the process TeCl2(g) + e⁻ → TeCl(g) + Cl⁺(g) + 2e⁻ was studied in CCSD(T)//ωB97X-D3(BJ) (remark: not checked against measurements), where its thermochemical onset at 0 K equals 15.40 eV.
V_Cu-mediated Si_Cu diffusion in fcc Cu (path: the lowest for long-range travel) was studied in RPBE, where its activation barrier for hopping equals 0.64 eV.
Within r2SCAN meta-GGA, interstitial Co diffusion in hexagonal CMo (P-6m2) (remark: not checked against measurements) is found to have a migration barrier within the (001) plane of 2.17 eV, an upper-bound activation energy for migration in three dimensions of 4.17 eV and a dissolution energy of Co at the rate-limiting saddle point (reference: bulk cobalt) of 7.48 eV.
The band of the symmetric C-H stretch of CH3 bonded to Al and Si (one mode per cell) at the reacting site after the step SiMe3(NMe2) → SiMe3* + NMe2* on bare AlN(10-10) (lateral cell size 0.9 nm²) was studied in DFT (PBEsol) (remark: the product may have lower forms), where its average length of the bonds undergoing the stretching vibration equals 1.115 angstrom.